DFT results

Crystal & Space group & Functional & Result \\
\hline
Ga6In5 & C2/m, monoclinic & r²SCAN & interband ε2 (3 eV) 7.4; interband ε2 (5 eV) 1.7 \\
Cu2SSeSr & Cmcm, orthorhombic & r²SCAN & interband ε2 (3 eV) 4.4; interband ε2 (5 eV) 6.6 \\
Al3La2Pt4Zn & P-4m2, tetragonal & r²SCAN & interband ε2 (0.5 eV) 78; interband ε2 (0.75 eV) 44; interband ε2 (1 eV) 33; interband ε2 (1.25 eV) 17; interband ε2 (1.5 eV) 18; interband ε2 (2 eV) 12 \\
HfPSe & P4/nmm, tetragonal & r²SCAN+rVV10 & interband ε2 (3 eV) 9.5; interband ε2 (5 eV) 10 \\
FeIrMgRh & F-43m, cubic & r²SCAN & interband ε2 (0.5 eV) 15; interband ε2 (0.75 eV) 12; interband ε2 (1 eV) 14; interband ε2 (1.25 eV) 25; interband ε2 (1.5 eV) 37; interband ε2 (2 eV) 31 \\
Ag2Au3 & C2/m, monoclinic & r²SCAN & interband ε2 (3 eV) 5.8; interband ε2 (5 eV) 4.3 \\
SrIr4Si2 & P42/mnm & r²SCAN & interband ε2 (3 eV) 19; interband ε2 (5 eV) 6.4 \\
IrNi2V & I-4m2, tetragonal & r²SCAN & interband ε2 (3 eV) 23; interband ε2 (5 eV) 7.2 \\
Au2Mg8Pt & C2/m, monoclinic & r²SCAN & interband ε2 (3 eV) 6.1; interband ε2 (5 eV) 2.6 \\
Zr2Pt2Cu2InAl & P-4m2 & r²SCAN & interband ε2 (0.5 eV) 2.5; interband ε2 (0.75 eV) 4.2; interband ε2 (1 eV) 21; interband ε2 (1.25 eV) 38; interband ε2 (1.5 eV) 33; interband ε2 (2 eV) 15 \\
Al8MgPt6 & R-3, rhombohedral & r²SCAN & interband ε2 (3 eV) 12; interband ε2 (5 eV) 6.7 \\
Ga3La2Rh & Fmmm, orthorhombic & r²SCAN & interband ε2 (3 eV) 10; interband ε2 (5 eV) 8.5 \\
AgCa2Sn5 & I-42m, tetragonal & r²SCAN & interband ε2 (3 eV) 9.6; interband ε2 (5 eV) 5.2 \\
Hf4N4Zr & I4/m, tetragonal & r²SCAN & interband ε2 (0.5 eV) 52; interband ε2 (0.75 eV) 50; interband ε2 (1 eV) 41; interband ε2 (1.25 eV) 29; interband ε2 (1.5 eV) 23; interband ε2 (2 eV) 21 \\
In5IrY & P4/mmm, tetragonal & r²SCAN & interband ε2 (0.5 eV) 38; interband ε2 (0.75 eV) 39; interband ε2 (1 eV) 32; interband ε2 (1.25 eV) 25; interband ε2 (1.5 eV) 23; interband ε2 (2 eV) 25 \\
CoHf3In & P21/m, monoclinic & r²SCAN & interband ε2 (0.5 eV) 68; interband ε2 (0.75 eV) 47; interband ε2 (1 eV) 34; interband ε2 (1.25 eV) 27; interband ε2 (1.5 eV) 24; interband ε2 (2 eV) 20 \\
B2C2Ca & P4/mbm, tetragonal & r²SCAN & interband ε2 (0.5 eV) 0.00; interband ε2 (0.75 eV) 0.04; interband ε2 (1 eV) 0.68; interband ε2 (1.25 eV) 12; interband ε2 (1.5 eV) 14; interband ε2 (2 eV) 5.9 \\
Rh5Sn3 & Pbam & r²SCAN & interband ε2 (3 eV) 11; interband ε2 (5 eV) 8.4 \\
C4Ca3Rh & C2/m, monoclinic & r²SCAN & interband ε2 (3 eV) 8.1; interband ε2 (5 eV) 4.2 \\
Rh2Si4Y3 & C2/m, monoclinic & r²SCAN & interband ε2 (0.5 eV) 55; interband ε2 (0.75 eV) 32; interband ε2 (1 eV) 28; interband ε2 (1.25 eV) 23; interband ε2 (1.5 eV) 20; interband ε2 (2 eV) 16 \\
Ge7Hf4In & I-4m2, tetragonal & r²SCAN & interband ε2 (0.5 eV) 48; interband ε2 (0.75 eV) 45; interband ε2 (1 eV) 41; interband ε2 (1.25 eV) 36; interband ε2 (1.5 eV) 34; interband ε2 (2 eV) 30 \\
CaMgTl2 & Fm-3m, cubic & r²SCAN & interband ε2 (0.5 eV) 177; interband ε2 (0.75 eV) 48; interband ε2 (1 eV) 23; interband ε2 (1.25 eV) 13; interband ε2 (1.5 eV) 10; interband ε2 (2 eV) 4.3 \\
Ga2MnTa6 & P-62m, hexagonal & r²SCAN & interband ε2 (0.5 eV) 64; interband ε2 (0.75 eV) 32; interband ε2 (1 eV) 36; interband ε2 (1.25 eV) 30; interband ε2 (1.5 eV) 24; interband ε2 (2 eV) 27 \\
In2RuSc2 & I4/mmm, tetragonal & r²SCAN & interband ε2 (3 eV) 19; interband ε2 (5 eV) 7.5 \\